Within r2SCAN+rVV10, K2SbAs in Amm2, no. 38 is found to have a formation energy of -0.53 eV/atom.